Formula	Space group	Case	Functional	Remark	Result	measured
rhombohedral La2ZnAl3	R-3m	on the lattice of Sc2ZnAl3	HISS	without LO-TO splitting	highest-frequency Γ mode without LO–TO splitting 451 1/cm	-
trigonal Cs2BaMnBr6	P-3m1	-	rSCAN	-	maximum local spin moment 4.561 Bohr magnetons	-
trigonal CrHfAs2	P-3m1	+2% biaxial strain in the (0001) plane	HSEsol	-	electronic density of states near the Fermi level (within about 0.4 eV) 0.349 states/eV per atom; maximum local spin moment 3.333 Bohr magnetons; E(ε) − E(0) 8.649 meV per atom; half-trace of the in-plane stress tensor (compression negative) 3.793 GPa	-
GaAl2As2Sb	P3m1	-	PBEsol	-	lowest optical phonon frequency at Γ (imaginary shown as negative) 47.49 1/cm; mean κ_lat (T = 300 K) 22.80 W m-1 K-1; lattice thermal conductivity κ_⊥ (normal to c) at 300 K 24.81 W m-1 K-1; c-axis κ_lat at 300 K 18.77 W m-1 K-1; average κ_L at 300 K (isotopically pure) 23.11 W m-1 K-1	-
monoclinic YAgSe2	P2/m	-	PBEsol	-	electron band mass 0.42 m_0	-
C54 TiGe2	Fddd	+0.5% biaxial strain in the (001) plane	HSE06	-	calculated band gap 0.00 eV	unstrained TiGe2 (Fddd): band gap 0 eV (metallic, no gap)
orthorhombic Ta2AlCo5	C222	+2.4% uniaxial strain along [100]	PBEsol+SOC	-	net spin moment 0.25 μB per atom	-
LT-TiPtGe	-	+2% uniaxial strain along [001], other dimensions held	SOGGA11	-	E(ε) − E(0) 4.547 meV per atom; σ (uniaxial, tension positive) 4.324 GPa	-
monoclinic KNa2POS3	Cm	+1.5% biaxial strain in the (001) plane	PBEsol	-	lowest optical phonon frequency at Γ (imaginary shown as negative) 75.16 1/cm; mean electronic dielectric constant ε_∞ 3.473; directionally averaged long-wavelength refractive index 1.863	-
orthorhombic Ti3W	Cmcm	-	PBEsol	doubtful	intrinsic resistivity at 300 K 103.1 micro-ohm cm	-
monoclinic MgGa2Te2Se2	C2	-	HSE06	-	calculated band gap 2.35 eV	-
rhombohedral Al7P2AsSb4	R3m	-	r2SCAN	doubtful	c-axis κ_lat at 300 K 22.21 W m-1 K-1	-